La2RuAgC (P4/mmm) by SevenNet-0 (machine-learned potential) -> elastic constant C44 4.54 GPa, Poisson's ratio (Hill average) 0.405, longitudinal speed of sound in a polycrystal 3.778 km/s, transverse speed of sound in a polycrystal 1.507 km/s, elastic Debye temperature 179.6 K
HgZn3Se3Te (P3m1) by PET-MAD-S 1.6 (machine-learned potential) -> elastic constant C44 18.84 GPa, Poisson's ratio (Hill average) 0.314, longitudinal speed of sound in a polycrystal 3.666 km/s, transverse speed of sound in a polycrystal 1.909 km/s, elastic Debye temperature 215.1 K
Mg2LuNbO6 (R3) by SevenNet-0 (machine-learned potential) -> elastic constant C44 72.63 GPa, Poisson's ratio (Hill average) 0.295, longitudinal speed of sound in a polycrystal 6.440 km/s, transverse speed of sound in a polycrystal 3.472 km/s, elastic Debye temperature 507.0 K
CsKLi2S2 (P4mm) by MACE-MPA-0 (machine-learned potential) -> elastic constant C44 12.67 GPa, Poisson's ratio (Hill average) 0.238, longitudinal speed of sound in a polycrystal 3.983 km/s, transverse speed of sound in a polycrystal 2.336 km/s, elastic Debye temperature 265.2 K
CaCdBr2 (R-3m) by PET-OMat-S (machine-learned potential) (remark: doubtful: it relaxed to a cell whose proportions differ from the given one's by over 8%) -> elastic constant C44 0.66 GPa, Poisson's ratio (Hill average) 0.357, longitudinal speed of sound in a polycrystal 2.093 km/s, transverse speed of sound in a polycrystal 0.986 km/s, elastic Debye temperature 91.49 K
SrCaAu2P2 (P-3m1) by PET-MAD-S 1.6 (machine-learned potential) -> elastic constant C44 31.86 GPa, Poisson's ratio (Hill average) 0.255, longitudinal speed of sound in a polycrystal 4.042 km/s, transverse speed of sound in a polycrystal 2.317 km/s, elastic Debye temperature 273.4 K
LaCuAgGe2 (I-4m2) by PET-OMat-S (machine-learned potential) -> elastic constant C44 51.87 GPa, Poisson's ratio (Hill average) 0.273, longitudinal speed of sound in a polycrystal 4.370 km/s, transverse speed of sound in a polycrystal 2.444 km/s, elastic Debye temperature 299.1 K
AgGa2PTe2 (I-4m2) by PBEsol -> elastic constant C44 24.86 GPa, Poisson's ratio (Hill average) 0.336, longitudinal speed of sound in a polycrystal 3.917 km/s, transverse speed of sound in a polycrystal 1.947 km/s, elastic Debye temperature 218.8 K